crystal	space group	case	theory	mean electron mass [electron masses]
monoclinic AlIn₃N₄	Cm	-	RPBE	0.06
trigonal GaB₃N₃P	P3m1	on the lattice of AlB3N3P	r²SCAN+rVV10	0.42